Calculated properties

Calculations on Ba₆Sb₃P [P2₁/c, #14] with r2SCAN+rVV10 yield a hole mass (along b) of 2.6 m_e, a hole mass (at 5° from a) of 3.4 m_e and a hole mass (at 5° from the normal to the ab plane) of 4.1 m_e.

With r2SCAN+rVV10, we obtain for potassium tetrathiovanadate [Pnma, #62] a hole mass (along b) of 1.8 m_e, a hole mass (along a) of 2.0 m_e and a hole mass (along c) of 4.4 m_e.

Calculations on Lu₁₅YO₂₄ [C2, #5] with DFT-r2SCAN yield a hole mass (at 5° from a) of 3.4 m_e, a hole mass (at 5° from the normal to the ab plane) of 4.2 m_e and a hole mass (along b) of 4.4 m_e.

Calculations on LiMnO₄·3H₂O [P6₃mc, #186] with r2SCAN+rVV10 yield a hole mass (in the ab plane) of 38 m_e and a hole mass (along c) of 6.2 m_e.

Calculations on FrCaP [P4/nmm] with r2SCAN+rVV10 yield a hole mass (in the ab plane) of 4.3 m_e and a hole mass (along c) of 0.61 m_e.

Calculations on LaMgGeF [P4/nmm, #129] with DFT-r2SCAN yield a hole mass (in the ab plane) of 0.28 m_e and a hole mass (along c) of 7.0 m_e.

Calculations on Ba₂P₆O₁₇ [P2₁/c, #14] with DFT-r2SCAN yield a hole mass (along c) of 12 m_e.

With r2SCAN+rVV10, we obtain for YbGeBr₄ [P2/m, #10] a hole mass (along b) of 11 m_e.

Calculations on potassium iodate [R3c, #161] with DFT-r2SCAN yield a hole mass (in the ab plane) of 1.2 m_e and a hole mass (along c) of 1.1 m_e.

With r2SCAN+rVV10, we obtain for BaCa₂CdBr₈ [P2/m, #10] a hole mass (at 6° from [101]) of 2.8 m_e, a hole mass (along b) of 11 m_e and a hole mass (at 9° from [10−1]) of 12 m_e.

Calculations on PbLa2I2 [P-3m1] with r2SCAN+rVV10 yield a hole mass (in the ab plane) of 1.1 m_e and a hole mass (along c) of 15 m_e.

With r2SCAN+U, we obtain for Co2O3 [R-3c] a hole mass (in the ab plane) of 5.5 m_e and a hole mass (along c) of 2.6 m_e.

With DFT-r2SCAN, we obtain for Cs₂Ba(O₂)₂ [I4̄2d, #122] a hole mass (in the ab plane) of 29 m_e and a hole mass (along c) of 4.7 m_e.

With DFT-r2SCAN, we obtain for BiTiTaO₆ [P3̄1c, #163] a hole mass (in the ab plane) of 0.56 m_e and a hole mass (along c) of 0.60 m_e.

Calculations on RbTlSiS₃ [C2/m, #12] with r2SCAN+rVV10 yield a hole mass (along b) of 0.55 m_e, a hole mass (at 17° from c) of 2.1 m_e and a hole mass (at 17° from the normal to the bc plane) of 2.8 m_e.

Calculations on Tl₂BaTe₂ [R3̄m, #166] with r2SCAN+rVV10 yield a hole mass (in the ab plane) of 0.29 m_e and a hole mass (along c) of 0.64 m_e.